| compound | case | functional | remark | result |
|---|---|---|---|---|
| isolated system of one neutral neon atom and one neutral cesium atom | lowest electronic state found, relative to the separated-atom limit | scalar-relativistic PBE0 | not checked against measurements | V(r = 2 Å) 2.786 eV; V(r = 2.2 Å) 1.352 eV; V(r = 2.4 Å) 0.651 eV; V(r = 2.6 Å) 0.317 eV; V(r = 2.8 Å) 0.160 eV; V(r = 3 Å) 0.085 eV |
| an isolated pair of neutral Si and Nb atoms | lowest electronic state found, relative to the separate atoms | scalar-relativistic ωB97M-V | not checked against measurements | V(r = 1.1 Å) 68.37 eV; V(r = 1.2 Å) 43.03 eV; V(r = 1.3 Å) 26.90 eV; V(r = 1.4 Å) 16.56 eV; V(r = 1.5 Å) 9.818 eV; V(r = 1.6 Å) 5.182 eV |
| isolated system of one neutral zirconium atom and one neutral cesium atom | lowest electronic state found, relative to the separated-atom limit | scalar-relativistic LDA | not checked against measurements | V(r = 1.4 Å) 60.59 eV; V(r = 1.5 Å) 41.32 eV; V(r = 1.6 Å) 28.19 eV; V(r = 1.8 Å) 12.51 eV; V(r = 2 Å) 4.963 eV; V(r = 2.2 Å) 1.463 eV |
| isolated system of one neutral lithium atom and one neutral rhenium atom | lowest electronic state found, relative to the separated-atom limit | scalar-relativistic MP2 | not checked against measurements; lacks spin-orbit coupling, which matters here; less sure, as one determinant describes the pair poorly | V(r = 2.2 Å) 0.238 eV |